DFT results

We ran HSEsol on tetragonal bismuthyl bromide (remark: the highest of several in any direction) and found that its zone-centre longitudinal optic mode frequency is 547 cm⁻¹.

When tetragonal barium molybdate(VI) is calculated with r2SCAN+D4 (remark: the highest of several in any direction), the zone-centre longitudinal optic mode frequency is 915 cm⁻¹.

We ran PBEsol on rock salt europium monosulfide (remark: the same as its TO mode, since it is a metal in this method) and found that its zone-centre longitudinal optic mode frequency is 221 cm⁻¹. When it is measured, the zone-centre LO phonon is 33 meV (approximate value).

When CdSiP2 (I-42d) is calculated with r2SCANh (remark: the highest of several in any direction), the zone-centre longitudinal optic mode frequency is 513 cm⁻¹.

We ran r2SCAN on CrSc$_3$O$_6$ (#148) (remark: the highest of several in any direction; with HSE06's ε∞) and found that its zone-centre longitudinal optic mode frequency is 756 cm⁻¹.

When triniobium octabromide (#166) is calculated with RPBE (remark: it relaxed far from the starting structure; the highest of several in any direction), the zone-centre longitudinal optic mode frequency is 286 cm⁻¹.

When calcite-type ferric borate is calculated with BLYP (remark: the highest of several in any direction), the zone-centre longitudinal optic mode frequency is 1220 cm⁻¹.

We ran BLYP on ilmenite-type nickel titanium oxide (remark: the highest of several in any direction) and found that its zone-centre longitudinal optic mode frequency is 674 cm⁻¹.

When barium manganese trioxide (#186) is calculated with PBEsol (remark: the highest of several in any direction), the zone-centre longitudinal optic mode frequency is 678 cm⁻¹.

We ran revPBE+D3 on dodecacalcium hepta-aluminate (#82) (remark: the highest of several in any direction) and found that its zone-centre longitudinal optic mode frequency is 911 cm⁻¹.

When cubic potassium cobalt trifluoride is calculated with RPBE (remark: the highest of several), the zone-centre longitudinal optic mode frequency is 419 cm⁻¹.

When potassium tetrathioantimonate (#36) is calculated with r2SCAN+rVV10 (remark: the highest of several in any direction), the zone-centre longitudinal optic mode frequency is 388 cm⁻¹.

When Cr2O3 (R-3c) is calculated with PBE (remark: the highest of several in any direction), the zone-centre longitudinal optic mode frequency is 643 cm⁻¹.

When monoclinic GaTe (C2/m) is calculated with r2SCAN+rVV10 (remark: the highest of several in any direction), the zone-centre longitudinal optic mode frequency is 277 cm⁻¹.

We ran r2SCANh on InTe (Fm-3m) (remark: the same as its TO mode, since it is a metal in this method) and found that its zone-centre longitudinal optic mode frequency is 80.9 cm⁻¹.

We ran PBEsol on stibnite antimony(III) sulfide (#62) (remark: the highest of several in any direction) and found that its zone-centre longitudinal optic mode frequency is 325 cm⁻¹.

We ran HSE06 on geikielite (MgTiO3) (R-3) (remark: the highest of several in any direction) and found that its zone-centre longitudinal optic mode frequency is 830 cm⁻¹.

We ran PBE+D3 on tritantalum pentanitride (#63) (remark: the highest of several in any direction) and found that its zone-centre longitudinal optic mode frequency is 937 cm⁻¹.